Simulation summary

Q: What does binary-encounter-Bethe (BEB) theory on Hartree-Fock orbitals with an ωB97M-V threshold give for gaseous TiCpH2 (name: (cyclopentadienyl)dihydridotitanium) (remark: not checked against measurements; Hartree-Fock's electronic state may differ from DFT's)?
A: The 50 eV total electron ionisation (EI) cross-section is 15.3 Å², the 70 eV total electron ionisation (EI) cross-section is 15.9 Å², the 100 eV total electron ionisation (EI) cross-section is 15.3 Å², the 200 eV total electron ionisation (EI) cross-section is 12.0 Å², the 500 eV total electron ionisation (EI) cross-section is 7.02 Å² and the 1000 eV total electron ionisation (EI) cross-section is 4.25 Å².

Q: What does HSE06 give for La on Zr's site in HfZrO4 [Pc] (polar orthorhombic phase, Hf and Zr in alternate (001) planes, charge +1, spin 1, about C1 symmetry, nucleus: O with 1 O at 2.08 Å, 2 Hf at 2.20 to 2.31 Å and 2 Zr at 2.22 to 2.27 Å, 6.4 Å from the atom with the most spin) (remark: a lower, rearranged state exists; the defect's images may have set the spin's place)?
A: The ¹⁷O isotropic hyperfine coupling constant is -35.6 MHz, the axial component of the ¹⁷O hyperfine tensor, (A∥ − A$_{iso}$)/2 is -32.1 MHz, the ¹⁷O nuclear quadrupole coupling e²Qq/h is -6.30 MHz, the asymmetry parameter of the electric-field-gradient (EFG) tensor is 0.20, the atomic spin population (Voronoi partitioning) is 0.392 electrons and the atomic s spin population ρ$_s$ (PAW sphere) is 0.011 electrons.

Task: estimate the r²SCAN+rVV10 result for Nb(OEt)5 adsorbed on bare Cu(111) (coverage 0.67 × 10¹⁴ cm⁻², molecular state).
Answer: deformation energy of the substrate 0.12 eV, deformation energy of the adsorbate 1.13 eV, interaction energy between the deformed adsorbate and the deformed surface -3.03 eV and nonlocal dispersion contribution to the adsorption energy -1.17 eV

Task: estimate the PBE0-D3(BJ)//ωB97X-D3(BJ) result for TiCl$_2$Br$_2$ → TiClBr$_2$ + Cl (gas phase) (remark: not checked against measurements).
Answer: bond dissociation energy (BDE) at 0 K 3.80 eV